{"compound": "TaNbPt", "space_group": "Fmmm", "method": "DFT (r2SCAN)", "density of electronic states g(E) within roughly 0.2 eV on either side of the Fermi level [states/eV per atom]": 0.759, "intraband plasma frequency ωp (isotropic average) [eV]": 3.579, "product of resistivity and electron mean free path, averaged over directions [10⁻¹⁶ Ω m²]": 14.62}